* Sr15PdSn8O32 [Pm], (110) surface: r²SCAN (remark: may be polar) specific surface energy 1.11 J m-2